DFT results

When Co3B2O6 (space group Pnnm) is calculated with SOGGA11 (remark: not the ground state), the maximum site-projected spin moment is 2.653 μ_B.